Computed values

Calculations on LaWF6 (space group Fm-3m, No. 225) with SevenNet-0 (machine-learned potential) yield a shear modulus (VRH average) of 27.24 GPa, a modulus of elasticity (Hill average) of 73.97 GPa, a C11 of 203.4 GPa, a C12 of 28.28 GPa, a C44 of 9.01 GPa and an isotropic Poisson ratio (VRH) of 0.358.

Calculations on ordered MnS0.4Te0.6 (space group R3m, No. 160) with PET-OMat-S (machine-learned potential) (remark: not the ground state) yield a shear modulus (VRH average) of 9.92 GPa, a modulus of elasticity (Hill average) of 26.64 GPa, a C11 of 42.43 GPa, a C12 of 19.83 GPa, a C13 of 18.70 GPa and a C33 of 56.07 GPa.

With DFT-r2SCAN, we obtain for Sr3CaSb8 (space group Cm) a shear modulus (VRH average) of 20.15 GPa, a modulus of elasticity (Hill average) of 50.61 GPa, a highest phonon frequency at q = 0 for the cell used in the calculation of 169.1 cm^-1, an E_mix (ref. SrSb2 and CaSb2, both P21/m) of 5.412 meV atom⁻¹, an isotropic Poisson ratio (VRH) of 0.256 and a speed of sound (longitudinal, polycrystalline) of 3.328 km/s.

Calculations on Hf3TiGa4Sb4 (space group I4mm) with PET-OMat-S (machine-learned potential) yield a shear modulus (VRH average) of 35.01 GPa, a modulus of elasticity (Hill average) of 92.01 GPa, a highest phonon frequency at q = 0 for the cell used in the calculation of 204.6 cm^-1, an E_mix (ref. TiGaSb and HfGaSb, both P4/nmm) of 8.841 meV atom⁻¹, an isotropic Poisson ratio (VRH) of 0.314 and a speed of sound (longitudinal, polycrystalline) of 3.825 km/s.

Calculations on Bi2Te2O7 (space group C2/m, No. 12) with MACE-MPA-0 (machine-learned potential) yield a shear modulus (VRH average) of 13.15 GPa, a modulus of elasticity (Hill average) of 32.68 GPa, an isotropic Poisson ratio (VRH) of 0.243, a speed of sound (longitudinal, polycrystalline) of 2.390 km/s, a shear sound speed (polycrystalline) of 1.393 km/s and a θ_D^el of 177.2 K.

With DFT-PBEsol, we obtain for AgIn3Sb2Te2 (space group P-4m2, No. 115) a shear modulus (VRH average) of 16.87 GPa, a modulus of elasticity (Hill average) of 44.79 GPa, a C11 of 70.21 GPa, a C12 of 24.26 GPa, a C13 of 36.10 GPa and a C33 of 57.01 GPa.

Calculations on Cs4TlI4Cl (space group I4, No. 79) with PET-OMat-S (machine-learned potential) yield a shear modulus (VRH average) of 3.88 GPa, a modulus of elasticity (Hill average) of 10.14 GPa, a C11 of 18.87 GPa, a C12 of 5.63 GPa, a C13 of 2.88 GPa and a C33 of 17.84 GPa.

With PET-OMat-S (machine-learned potential), we obtain for HfGaAs (space group P4/nmm) a shear modulus (VRH average) of 31.74 GPa, a modulus of elasticity (Hill average) of 85.56 GPa, a C11 of 138.4 GPa, a C12 of 102.0 GPa, a C13 of 59.95 GPa and a C33 of 131.9 GPa.